Simulation summary

1. Cr2Ni9Ir (space group P-1): r2SCAN E_form 0.0 eV atom⁻¹
2. monoclinic K2BaZn2S4 (space group C2/m, monoclinic): r²SCAN+rVV10 ΔE_hull 55 meV per atom, cohesive energy 3.62 eV atom⁻¹, calculated density 3.20 g/cm^3
3. Hf3TaSb (space group C2/m): r2SCAN density of states at the Fermi energy 0.76 per eV per atom
4. monoclinic Co5Pt7 (space group Cm, monoclinic): r2SCAN E_form -0.1 eV atom⁻¹